{"compound": "Na2H8AsPO10", "space_group": "Pm", "method": "PBE", "remark": "doubtful: it includes the strain energy of another functional's geometry", "NaH4AsO5–NaH4PO5 mixing energy (P21/m endmembers as reference) [meV/atom]": 1.125}